Crystal & Symmetry & Case & Method & Remark & Result \\
\hline
Pt$_{5}$Ni$_{7}$ & C2/m, monoclinic & - & DFT-PBEsol & - & minimum optical phonon frequency ω$_{min}$ at the Γ point (imaginary modes negative) 77.39 cm^-1 \\
majindeite (Mg$_{2}$Mo$_{3}$O$_{8}$) & - & Si on the O site (next to 2 Mg and 2 Mo), 1 in 16 & WC & doubtful: the cells may differ in a second way, such as a distortion that only some of them made, so their differences needn't come from the stated change & average DOS within approximately ±0.4 eV of the Fermi level 0.211 states/eV per atom \\